Computed values

compound  symmetry  case  functional  remark  result  measured
CsRbCaCl4  -  (100) film, about 8 Å thick  HSEsol  -  calculated band gap 5.74 eV  -
Sr3Si5  P31m  -  r2SCAN  -  N(E) within ~0.4 eV of E_F 0.273 states/eV per atom  -
V14MoIr  P4/mmm  neutral V vacancy (site 5 of 5), 32-atom cell, from the pure elements  SevenNet-l3i5 (machine-learned potential)  -  ΔE_f 2.21 eV  -
CdTe  Pbca  (010) surface, 9.2 Å film  PBEsol  -  E_vac − E_VBM 5.43 eV  CdTe (F-43m): ionisation energy = 5.9 eV (sum of gap and electron affinity)
Fe3Ta2La  P4/mmm  -  PBEsol  without LO-TO splitting  highest Γ-point phonon frequency 269 cm^-1  -
BaLa2Se3  P-3m1  Cl substituting for Se (next to 3 Ba and 3 La), 1 in 12  PBEsol  -  ΔE_sub 0.34 eV  -
V7Pd  I4/mmm  -  r2SCAN  -  N(E) within ~0.4 eV of E_F 1.000 states/eV per atom  -
Al5GaSe6  Cm  -  r²SCAN+D3(BJ)  -  bulk modulus 31 GPa  -